Calculated properties

1. amorphous InGaZnO4 of low density (5.53 g/cm³), Ga atom (bonded to 5 O; 3.67 Å from the defect) at an O vacancy holding one H (charge -1; as H on metal; the missing O was bonded to 1 Ga and 3 Zn; nearest metals Zn at 2.0 Å, Ga at 2.2 Å, Zn at 2.5 Å, Zn at 2.5 Å and Zn at 2.7 Å): LAK on r2SCAN geometries (remark: such values missed their lab check; a learned potential made the glass; it may ionize in a larger cell; metals trap two of the electrons, and in HSE06 such forms are almost never as stable as charge +1) quadrupole coupling C_Q of ⁷¹Ga -8.7 MHz
2. amorphous Ga-Zn oxide (Ga:Zn = 5:1), Ga atom (bonded to 4 O; 2.90 Å from the defect) at interstitial H (charge -1; as H on metal; nearest metals Ga at 1.7 Å, Ga at 2.0 Å, Ga at 2.2 Å, Ga at 2.7 Å and Ga at 2.9 Å): DFT (r2SCAN) (remark: such values missed their lab check; a learned potential made the glass; usually not the lowest form at this charge) quadrupole coupling C_Q of ⁷¹Ga -18.1 MHz, field-gradient asymmetry η 0.66
3. amorphous-phase Ga₂O₃, Ga atom (bonded to 5 O; 2.99 Å from the defect) at an O vacancy holding one H (charge -1; as H on metal; the missing O was bonded to 3 Ga; nearest metals Ga at 1.3 Å, Ga at 1.6 Å, Ga at 2.6 Å, Ga at 3.5 Å and Ga at 3.5 Å): HSE06 on r2SCAN geometries (remark: such values missed their lab check; a learned potential made the glass; metals trap two of the electrons, and in HSE06 such forms are almost never as stable as charge +1) quadrupole coupling C_Q of ⁷¹Ga 36.9 MHz
4. amorphous indium-gallium oxide (1:1 In:Ga), Ga atom (bonded to 5 O; 3.43 Å from the defect) at interstitial H (charge -1; as H on metal; nearest metals In at 1.9 Å, In at 2.0 Å, Ga at 2.6 Å, In at 2.9 Å and Ga at 3.4 Å): LAK on r2SCAN geometries (remark: such values missed their lab check; a learned potential made the glass; usually not the lowest form at this charge; includes a lasting rearrangement of the glass) quadrupole coupling C_Q of ⁷¹Ga -18.2 MHz